Relaxed structures from a DFT study of interstitial Pd at the 30° Shockley partial in Ge (Fd-3m)

They can include metastable forms and reference structures, such as a clean host or a free molecule. Learned potentials proposed many of the starting structures, and made any amorphous part.

The defect in the dipole's cell (Ge576Pd, charge +2), relaxed in r2SCAN:
577
Lattice="21.4749 -19.7064 0.976 20.3655 19.7064 -0.8394 0 0 16.0607" pbc="T T T"
Ge 12.509 9.42 -0.336
Ge 28.769 10.255 -0.273
Ge 17.22 6.145 -0.161
Ge 26.494 6.962 -0.182
Ge 26.47 9.414 -0.194
Ge 14.847 10.232 -0.216
Ge 14.87 12.704 -0.194
Ge 17.276 3.686 -0.09
Ge 24.246 3.685 -0.073
Ge 24.187 6.141 -0.132
Ge 19.542 6.956 -0.132
Ge 19.521 9.417 -0.149
Ge 21.84 10.233 -0.145
Ge 21.847 12.694 -0.115
Ge 17.207 13.521 -0.126
Ge 24.162 13.514 -0.143
Ge 24.201 15.973 -0.073
Ge 21.943 2.862 -0.048
Ge 17.265 15.988 -0.046
Ge 19.611 16.793 -0.025
Ge 19.746 -0.413 0.093
Ge 15.196 0.406 0.079
Ge 22.046 0.405 0.071
Ge 17.584 -3.688 0.227
Ge 19.889 -2.869 0.199
Ge 12.931 -0.426 0.159
Ge 12.967 -2.897 0.293
Ge 26.892 -2.866 0.273
Ge 29.309 -6.97 0.428
Ge 10.743 -6.297 0.467
Ge 31.638 -6.128 0.525
Ge 10.736 -3.891 0.463
Ge 31.629 -3.648 0.452
Ge 8.407 -7.019 0.588
Ge 6.137 -2.892 0.703
Ge 33.979 -2.866 0.821
Ge 6.204 -0.407 0.878
Ge 3.946 0.432 0.981
Ge 33.988 -0.408 1.081
Ge 41.31 -0.448 1.113
Ge 39.038 0.431 1.212
Ge 4.233 2.89 1.212
Pd 36.431 -0.167 1.258
Ge 6.601 3.691 1.286
Ge 6.647 6.157 1.376
Ge 34.579 3.757 1.532
Ge 34.591 6.204 1.559
Ge 8.996 6.94 1.585
Ge 11.343 10.266 1.643
Ge 13.708 6.136 1.749
Ge 29.96 7.011 1.684
Ge 29.942 9.451 1.703
Ge 9.597 -0.65 1.796
Ge 11.432 2.812 1.758
Ge 32.271 2.995 1.751
Ge 13.752 3.671 1.836
Ge 27.668 6.155 1.813
Ge 16.036 6.957 1.83
Ge 16.023 9.422 1.805
Ge 25.31 10.228 1.822
Ge 25.309 12.679 1.846
Ge 18.456 2.864 1.942
Ge 25.421 2.866 1.934
Ge 20.77 3.68 1.947
Ge 27.716 3.699 1.872
Ge 20.71 6.138 1.885
Ge 23.024 6.954 1.875
Ge 22.999 9.411 1.859
Ge 18.352 10.236 1.852
Ge 18.367 12.7 1.884
Ge 20.693 13.516 1.901
Ge 30.115 -0.392 2.042
Ge 25.558 0.409 2.026
Ge 20.748 15.977 1.983
Ge 23.07 16.809 1.957
Ge 16.284 -0.417 2.139
Ge 23.255 -0.416 2.067
Ge 11.746 0.386 2.14
Ge 18.585 0.408 2.097
Ge 18.773 -16.809 2.223
Ge 21.09 -15.975 2.185
Ge 21.068 -3.686 2.216
Ge 16.42 -2.873 2.232
Ge 23.382 -2.871 2.22
Ge 21.144 -13.515 2.264
Ge 16.529 -12.681 2.324
Ge 23.469 -12.702 2.274
Ge 16.527 -10.229 2.346
Ge 23.483 -10.24 2.307
Ge 18.839 -9.415 2.305
Ge 18.813 -6.958 2.289
Ge 25.797 -6.966 2.331
Ge 21.127 -6.143 2.277
Ge 14.126 -3.706 2.298
Ge 28.083 -3.682 2.325
Ge 25.811 -9.43 2.352
Ge 14.171 -6.161 2.356
Ge 28.125 -6.148 2.41
Ge 9.578 -3.005 2.437
Ge 30.405 -2.825 2.394
Ge 30.489 -10.281 2.515
Ge 11.894 -9.454 2.467
Ge 11.879 -7.016 2.487
Ge 32.258 0.657 2.461
Ge 32.833 -6.954 2.57
Ge 7.251 -6.215 2.614
Ge 7.273 -3.775 2.657
Ge 35.178 -6.147 2.769
Ge 35.218 -3.669 2.836
Ge 7.577 0.38 2.804
Ge 37.601 -2.896 2.96
Ge 2.832 -0.425 2.979
Ge 0.543 0.421 3.047
Ge 37.961 -0.46 3.289
Ge 7.799 2.827 3.276
Ge 35.622 0.494 3.447
Ge 35.712 2.943 3.53
Ge 10.173 6.081 3.629
Ge 33.43 7.017 3.582
Ge 10.171 3.586 3.691
Ge 31.101 3.888 3.716
Ge 31.093 6.295 3.707
Ge 12.508 6.937 3.729
Ge 12.51 9.421 3.68
Ge 28.786 10.24 3.739
Ge 26.505 6.968 3.828
Ge 26.476 9.42 3.819
Ge 14.844 10.243 3.797
Ge 14.861 12.718 3.819
Ge 14.947 2.855 3.888
Ge 28.872 2.889 3.88
Ge 17.27 3.678 3.927
Ge 24.255 3.683 3.938
Ge 17.214 6.139 3.854
Ge 24.198 6.141 3.88
Ge 19.537 6.955 3.882
Ge 19.52 9.416 3.863
Ge 21.84 10.233 3.868
Ge 21.855 12.694 3.897
Ge 17.207 13.502 3.9
Ge 24.173 13.515 3.869
Ge 24.224 15.976 3.936
Ge 28.91 0.416 4.014
Ge 21.95 2.863 3.964
Ge 17.265 15.961 3.991
Ge 19.596 16.807 4.002
Ge 19.794 -0.411 4.094
Ge 26.643 -0.415 4.088
Ge 15.073 0.403 4.127
Ge 22.094 0.407 4.071
Ge 22.221 -16.813 4.187
Ge 17.649 -15.952 4.249
Ge 24.561 -15.984 4.203
Ge 17.593 -3.691 4.24
Ge 19.897 -2.868 4.212
Ge 12.764 -0.452 4.237
Ge 17.683 -13.499 4.315
Ge 24.621 -13.522 4.287
Ge 19.997 -12.687 4.281
Ge 26.96 -12.712 4.348
Ge 20 -10.23 4.311
Ge 22.318 -9.418 4.311
Ge 22.294 -6.96 4.295
Ge 24.616 -6.151 4.322
Ge 17.651 -6.146 4.298
Ge 24.559 -3.692 4.252
Ge 12.968 -2.899 4.314
Ge 26.875 -2.864 4.292
Ge 13.067 -10.257 4.442
Ge 26.985 -10.243 4.374
Ge 15.367 -9.417 4.363
Ge 15.344 -6.966 4.351
Ge 29.329 -6.951 4.444
Ge 29.324 -9.434 4.494
Ge 10.697 -6.168 4.49
Ge 31.666 -6.099 4.54
Ge 10.679 -3.705 4.494
Ge 31.671 -3.606 4.473
Ge 8.403 -7.018 4.604
Ge 6.182 -2.923 4.708
Ge 6.403 -0.457 4.823
Ge 34.064 -2.878 4.865
Ge 4.1 0.412 4.945
Ge 32.287 0.648 5.019
Ge 41.24 -0.427 5.184
Ge 4.257 2.88 5.217
Ge 34.406 -0.457 5.305
Ge 38.969 0.459 5.333
Ge 6.616 3.683 5.281
Ge 6.657 6.152 5.38
Ge 34.574 3.824 5.528
Ge 32.288 3.012 5.638
Ge 34.586 6.251 5.58
Ge 9.002 6.939 5.595
Ge 29.94 9.46 5.746
Ge 11.342 10.268 5.658
Ge 11.401 2.794 5.787
Ge 13.698 6.123 5.768
Ge 27.66 6.16 5.836
Ge 16.029 6.949 5.843
Ge 29.951 7.023 5.751
Ge 16.022 9.416 5.814
Ge 25.309 10.224 5.836
Ge 13.735 3.652 5.856
Ge 27.705 3.706 5.881
Ge 20.713 6.138 5.895
Ge 23.026 6.954 5.885
Ge 22.998 9.409 5.872
Ge 18.354 10.223 5.869
Ge 18.377 12.685 5.9
Ge 25.304 12.675 5.866
Ge 20.701 13.514 5.911
Ge 30.238 -0.368 5.965
Ge 18.461 2.865 5.953
Ge 25.413 2.869 5.958
Ge 20.773 3.681 5.959
Ge 20.761 15.976 5.987
Ge 23.085 16.808 5.963
Ge 16.323 -0.418 6.105
Ge 23.223 -0.416 6.115
Ge 18.614 0.41 6.079
Ge 25.514 0.412 6.09
Ge 21.092 -15.972 6.212
Ge 21.064 -3.686 6.234
Ge 16.425 -2.874 6.239
Ge 23.376 -2.871 6.239
Ge 18.764 -16.779 6.251
Ge 21.141 -13.513 6.284
Ge 16.534 -12.669 6.336
Ge 23.466 -12.695 6.294
Ge 23.484 -10.233 6.323
Ge 18.84 -9.41 6.323
Ge 18.812 -6.956 6.31
Ge 25.804 -6.957 6.344
Ge 21.125 -6.143 6.296
Ge 14.132 -3.709 6.318
Ge 28.097 -3.665 6.335
Ge 11.574 0.36 6.261
Ge 16.528 -10.221 6.363
Ge 25.814 -9.422 6.369
Ge 11.883 -7.02 6.449
Ge 14.177 -6.163 6.363
Ge 28.136 -6.135 6.42
Ge 30.43 -2.805 6.404
Ge 30.491 -10.282 6.529
Ge 11.894 -9.458 6.454
Ge 32.832 -6.952 6.591
Ge 7.244 -6.22 6.635
Ge 9.546 -2.994 6.584
Ge 7.252 -3.783 6.706
Ge 35.178 -6.166 6.805
Ge 35.22 -3.696 6.897
Ge 2.911 -0.426 6.939
Ge 7.391 0.418 6.926
Ge 37.579 -2.89 6.971
Ge 0.627 0.421 7.021
Ge 9.529 -0.643 7.257
Ge 37.734 -0.422 7.272
Ge 7.764 2.849 7.31
Ge 35.436 0.457 7.369
Ge 35.655 2.926 7.499
Ge 10.164 6.085 7.648
Ge 33.425 7.035 7.606
Ge 10.153 3.592 7.713
Ge 31.15 3.719 7.718
Ge 31.133 6.18 7.716
Ge 12.503 6.936 7.745
Ge 12.51 9.418 7.693
Ge 26.492 6.964 7.847
Ge 26.469 9.415 7.836
Ge 14.85 10.226 7.812
Ge 28.768 10.257 7.758
Ge 14.878 12.694 7.832
Ge 14.962 2.854 7.899
Ge 28.865 2.897 7.888
Ge 17.277 3.685 7.939
Ge 17.221 6.144 7.867
Ge 24.186 6.142 7.898
Ge 19.544 6.952 7.897
Ge 19.524 9.411 7.88
Ge 21.842 10.231 7.884
Ge 21.85 12.692 7.914
Ge 17.215 13.51 7.902
Ge 24.165 13.513 7.887
Ge 29.051 0.448 7.977
Ge 21.941 2.863 7.982
Ge 24.244 3.686 7.957
Ge 17.279 15.974 7.982
Ge 24.205 15.971 7.957
Ge 19.618 16.806 8.007
Ge 19.745 -0.412 8.123
Ge 26.75 -0.41 8.075
Ge 15.198 0.406 8.109
Ge 22.045 0.406 8.101
Ge 22.243 -16.814 8.199
Ge 24.577 -15.984 8.208
Ge 19.888 -2.868 8.229
Ge 12.932 -0.426 8.189
Ge 17.611 -15.966 8.274
Ge 17.662 -13.508 8.334
Ge 24.63 -13.523 8.295
Ge 19.983 -12.696 8.299
Ge 19.996 -10.236 8.326
Ge 22.316 -9.421 8.327
Ge 22.298 -6.96 8.309
Ge 17.64 -6.143 8.316
Ge 24.621 -6.147 8.335
Ge 17.584 -3.687 8.258
Ge 24.564 -3.687 8.265
Ge 12.967 -2.897 8.323
Ge 26.886 -2.863 8.304
Ge 26.969 -12.719 8.358
Ge 26.987 -10.248 8.386
Ge 15.36 -9.418 8.38
Ge 15.332 -6.967 8.37
Ge 13.046 -10.227 8.465
Ge 29.324 -9.434 8.507
Ge 29.325 -6.95 8.459
Ge 10.743 -6.296 8.495
Ge 10.737 -3.89 8.492
Ge 31.661 -3.6 8.496
Ge 8.406 -7.018 8.618
Ge 31.66 -6.096 8.558
Ge 6.14 -2.893 8.733
Ge 34.033 -2.835 8.898
Ge 6.209 -0.408 8.908
Ge 3.953 0.432 9.012
Ge 41.302 -0.428 9.144
Ge 39.02 0.419 9.221
Ge 4.237 2.889 9.244
Ge 6.603 3.69 9.317
Ge 34.249 -0.384 9.368
Ge 6.648 6.157 9.406
Ge 34.56 3.777 9.546
Ge 34.583 6.218 9.587
Ge 8.996 6.939 9.615
Ge 29.953 7.019 9.72
Ge 29.939 9.458 9.737
Ge 11.343 10.263 9.672
Ge 9.598 -0.65 9.825
Ge 11.432 2.811 9.788
Ge 32.255 3.008 9.765
Ge 13.709 6.134 9.778
Ge 27.663 6.159 9.846
Ge 16.026 9.417 9.834
Ge 13.752 3.67 9.866
Ge 27.709 3.704 9.904
Ge 20.71 6.138 9.917
Ge 16.038 6.953 9.859
Ge 23.024 6.954 9.907
Ge 22.999 9.411 9.89
Ge 18.355 10.227 9.881
Ge 25.311 10.228 9.853
Ge 18.374 12.688 9.91
Ge 25.31 12.679 9.877
Ge 20.697 13.514 9.93
Ge 18.456 2.865 9.973
Ge 25.416 2.869 9.966
Ge 20.77 3.68 9.979
Ge 20.752 15.975 10.009
Ge 23.073 16.806 9.986
Ge 23.249 -0.415 10.101
Ge 30.084 -0.395 10.059
Ge 18.586 0.41 10.129
Ge 25.547 0.412 10.063
Ge 18.768 -16.813 10.244
Ge 21.089 -15.981 10.216
Ge 21.066 -3.685 10.247
Ge 16.285 -0.416 10.171
Ge 11.747 0.385 10.17
Ge 21.141 -13.521 10.294
Ge 23.467 -12.705 10.305
Ge 23.482 -10.242 10.337
Ge 18.837 -9.414 10.336
Ge 18.813 -6.958 10.32
Ge 21.126 -6.143 10.308
Ge 14.126 -3.704 10.33
Ge 16.42 -2.872 10.264
Ge 23.379 -2.87 10.25
Ge 16.524 -12.675 10.355
Ge 16.525 -10.225 10.378
Ge 25.81 -9.432 10.382
Ge 25.796 -6.967 10.36
Ge 14.171 -6.159 10.387
Ge 28.124 -6.149 10.439
Ge 28.079 -3.683 10.353
Ge 30.398 -2.824 10.426
Ge 32.231 0.649 10.387
Ge 30.49 -10.282 10.544
Ge 11.889 -9.443 10.499
Ge 11.876 -7.007 10.518
Ge 9.579 -3.006 10.467
Ge 32.837 -6.958 10.6
Ge 7.251 -6.215 10.646
Ge 7.274 -3.776 10.688
Ge 35.188 -6.181 10.8
Ge 7.579 0.379 10.836
Ge 35.237 -3.716 10.877
Ge 37.603 -2.906 10.971
Ge 2.838 -0.428 11.008
Ge 0.555 0.418 11.07
Ge 37.894 -0.447 11.208
Ge 35.642 0.407 11.267
Ge 7.8 2.825 11.307
Ge 35.697 2.891 11.496
Ge 33.423 7.03 11.606
Ge 10.171 3.584 11.721
Ge 31.099 3.885 11.744
Ge 10.173 6.079 11.658
Ge 31.091 6.293 11.737
Ge 12.51 9.416 11.709
Ge 12.508 6.933 11.758
Ge 14.847 10.23 11.828
Ge 28.786 10.24 11.775
Ge 14.947 2.856 11.919
Ge 28.869 2.89 11.908
Ge 17.214 6.14 11.886
Ge 24.197 6.141 11.913
Ge 19.537 6.954 11.915
Ge 26.504 6.969 11.863
Ge 19.52 9.416 11.896
Ge 26.475 9.421 11.852
Ge 21.84 10.233 11.9
Ge 14.867 12.7 11.851
Ge 21.856 12.694 11.927
Ge 17.209 13.496 11.917
Ge 24.173 13.514 11.9
Ge 28.908 0.418 12.045
Ge 21.95 2.864 11.998
Ge 17.27 3.679 11.959
Ge 24.254 3.684 11.973
Ge 17.269 15.953 11.996
Ge 24.224 15.975 11.967
Ge 19.598 16.801 12.027
Ge 19.793 -0.41 12.127
Ge 26.641 -0.415 12.12
Ge 22.093 0.408 12.107
Ge 22.224 -16.816 12.214
Ge 24.561 -15.985 12.233
Ge 19.896 -2.867 12.243
Ge 15.072 0.403 12.159
Ge 17.632 -15.972 12.268
Ge 17.672 -13.513 12.341
Ge 24.621 -13.523 12.316
Ge 19.988 -12.697 12.309
Ge 19.995 -10.237 12.34
Ge 22.314 -9.424 12.34
Ge 22.292 -6.964 12.325
Ge 17.651 -6.145 12.329
Ge 17.593 -3.69 12.271
Ge 24.556 -3.694 12.281
Ge 12.968 -2.899 12.346
Ge 26.871 -2.865 12.32
Ge 12.764 -0.452 12.268
Ge 26.959 -12.715 12.379
Ge 26.983 -10.245 12.403
Ge 15.366 -9.415 12.395
Ge 15.344 -6.964 12.383
Ge 24.614 -6.154 12.351
Ge 13.064 -10.248 12.472
Ge 29.322 -9.438 12.523
Ge 29.326 -6.956 12.472
Ge 10.696 -6.166 12.524
Ge 10.678 -3.704 12.527
Ge 31.667 -3.619 12.497
Ge 8.403 -7.017 12.638
Ge 31.664 -6.11 12.567
Ge 6.182 -2.923 12.739
Ge 34.062 -2.91 12.881
Ge 6.402 -0.457 12.855
Ge 4.1 0.41 12.974
Ge 32.306 0.631 12.952
Ge 34.432 -0.48 13.187
Ge 41.242 -0.433 13.2
Ge 4.255 2.878 13.246
Ge 38.968 0.447 13.257
Ge 6.615 3.681 13.312
Ge 6.655 6.15 13.41
Ge 34.575 3.811 13.505
Ge 32.296 2.981 13.647
Ge 34.587 6.241 13.586
Ge 9 6.936 13.625
Ge 11.341 10.26 13.686
Ge 11.4 2.795 13.818
Ge 13.697 6.124 13.8
Ge 29.956 7.015 13.786
Ge 16.021 9.416 13.85
Ge 29.942 9.454 13.779
Ge 13.735 3.653 13.887
Ge 27.71 3.703 13.915
Ge 20.712 6.139 13.928
Ge 27.662 6.158 13.868
Ge 16.029 6.949 13.877
Ge 23.025 6.954 13.918
Ge 22.997 9.41 13.904
Ge 18.351 10.229 13.9
Ge 25.308 10.225 13.869
Ge 18.372 12.693 13.93
Ge 25.303 12.676 13.899
Ge 20.699 13.512 13.941
Ge 30.269 -0.376 13.972
Ge 18.461 2.865 13.985
Ge 25.417 2.868 13.991
Ge 20.773 3.681 13.991
Ge 20.759 15.973 14.015
Ge 23.082 16.809 13.992
Ge 16.322 -0.418 14.136
Ge 23.228 -0.416 14.148
Ge 18.613 0.41 14.111
Ge 25.522 0.411 14.126
Ge 21.086 -15.978 14.235
Ge 18.759 -16.792 14.265
Ge 21.137 -13.518 14.312
Ge 23.462 -12.699 14.323
Ge 18.812 -6.957 14.34
Ge 21.125 -6.144 14.326
Ge 21.065 -3.687 14.265
Ge 16.424 -2.874 14.27
Ge 23.377 -2.872 14.27
Ge 11.573 0.36 14.292
Ge 16.534 -12.677 14.362
Ge 16.529 -10.226 14.392
Ge 23.481 -10.237 14.353
Ge 18.84 -9.413 14.352
Ge 25.811 -9.427 14.398
Ge 25.802 -6.96 14.373
Ge 14.176 -6.163 14.395
Ge 28.133 -6.141 14.448
Ge 14.131 -3.709 14.35
Ge 28.093 -3.669 14.36
Ge 30.426 -2.818 14.426
Ge 11.895 -9.46 14.488
Ge 11.883 -7.022 14.482
Ge 30.488 -10.286 14.559
Ge 32.826 -6.963 14.62
Ge 9.545 -2.994 14.617
Ge 7.243 -6.22 14.667
Ge 7.25 -3.783 14.738
Ge 35.174 -6.18 14.827
Ge 35.212 -3.715 14.917
Ge 37.579 -2.913 14.971
Ge 2.903 -0.424 14.967
Ge 0.614 0.419 15.043
Ge 7.39 0.418 14.958
Ge 37.774 -0.457 15.19
Ge 35.337 0.519 15.227
Ge 9.527 -0.643 15.29
Ge 7.763 2.849 15.341
Ge 35.641 2.95 15.499
Ge 33.435 7.013 15.63
Ge 10.152 3.592 15.744
Ge 31.17 3.689 15.745
Ge 10.164 6.085 15.678
Ge 31.144 6.157 15.744
Ge 12.502 6.937 15.776
Ge 14.961 2.855 15.931
Ge 28.877 2.89 15.918
Ge 29.091 0.443 16.002
Ge 26.777 -0.412 16.103
Ge 22.234 -16.815 16.225
Ge 24.571 -15.989 16.237
Ge 17.614 -15.987 16.297
Ge 24.625 -13.527 16.324
Ge 19.981 -12.701 16.327
Ge 22.299 -6.961 16.34
Ge 17.64 -6.145 16.346
Ge 24.568 -3.687 16.295
Ge 17.662 -13.521 16.362
Ge 26.964 -12.726 16.388
Ge 26.98 -10.256 16.416
Ge 19.995 -10.239 16.356
Ge 15.361 -9.424 16.41
Ge 22.316 -9.423 16.357
Ge 15.332 -6.971 16.4
Ge 24.622 -6.148 16.365
Ge 13.051 -10.243 16.493
Ge 29.315 -9.448 16.537
